When USi (phase not stated) is measured, the density is 10.4 g/cm³ (X-ray). Within DFT-r2SCAN, USi [Cmcm, #63] is found to have a ρ_calc of 11.17 g/cm³ and a density of states at the Fermi level of 0.88 per eV per atom. Cs2AgCuO2 [Amm2, #38] was studied in DFT-r2SCAN, where its V/N equals 28.0 Å3/atom. Experimentally, CuS (P63/mmc) has a formation enthalpy of -53.1 kJ/mol (298 K). CuS [Fm-3m, #225] was studied in DFT-PBE, where its heat of formation equals -0.08 eV atom⁻¹. Within r2SCAN+rVV10, Ca3(CN2)Te2 [C2/m, #12] is found to have a heat of formation of -1.44 eV atom⁻¹.